First-principles data

* gas-phase dissociative ionization e⁻ + ZnEtF → ZnEt⁺ + F + 2 e⁻: ωB97M-V//ωB97X-D3(BJ) (remark: not checked against measurements) thermochemical threshold E_th(0 K) 12.46 eV